* Bi1 O8 Sb1 Sc2 in Cmmm, No. 65, (010) slab, slab thickness = 10.4 Å: r2SCAN+D3(BJ)-ATM surface energy 0.92 J m⁻²
* Rb1 S2 Sc1 in R-3m, No. 166, (11-20) slab, slab thickness = 11.4 Å: WC ionisation energy 4.01 eV
* Au1 S2 Sb2, Te_Sb (5-fold site) in a sheet, substitution level 1/8: DFT (LDA) (remark: doubtful) WF 4.73 eV
* Ca4 Se3 in R-3m, No. 166, (10-11) slab, slab thickness = 10.6 Å: SevenNet-l3i5 (machine-learned potential) surface energy 0.70 J m⁻²
* Ag1 Au7 Ga2 Sb2 in I4/mmm, No. 139, neutral v_Au (10-fold site), 24 atoms per supercell: DFT-HSE06 electronic density of states near the Fermi level (within about 0.4 eV) 0.330 states/eV per atom
* Pt2 S3 Se1 in Pm, No. 6, neutral v_S (site 2 of 3), 24 atoms per supercell: r2SCAN+D3(BJ) theoretical maximum bandgap in the neighbourhood of the Fermi energy 0.227 eV, theoretical ε(lowest unoccupied) − ε(highest occupied) 0.227 eV
* Cd1 Se1 Te1 Zn1 in I2_12_12_1, No. 24, neutral v_Te (site 2 of 2), 32-atom cell, chemical potentials of the pure elements: DFT-HSE06 defect formation enthalpy ΔHf 2.92 eV
* delta-AuSn, Cr_Au, substitution level 1/16: HISS (remark: doubtful) electronic density of states near the Fermi level (within about 0.4 eV) 0.262 states/eV per atom, net spin magnetic moment per cell 4.404 μ_B
* Cu2 La1 Mg1 in P6_3/mmc, No. 194, (10-10) slab, slab thickness = 7.9 Å: DFT-r2SCAN mean NN distance 2.622 Å, vertical distance between the film's topmost and bottommost nuclei 6.052 Å, minimum interatomic distance 2.414 Å
* Ba2CuGe2O7 in P-421m, N substituting for O (next to 2 Ge), 1 in 28: r2SCAN+rVV10 substitutional energy 4.79 eV
* Au1 In1 Pd2 Sn2 in P-3m1, No. 164, (11-20) slab, slab thickness = 9.1 Å: DFT-HSE06 (remark: doubtful: it includes the strain energy of another functional's geometry) surface energy 0.67 J m⁻²
* Ag1 Al2 Mn1 in P4/mmm, No. 123, (110) slab, slab thickness = 9.8 Å: MS-B86bl (remark: doubtful: it includes the strain energy of another functional's geometry) surface energy 1.44 J m⁻²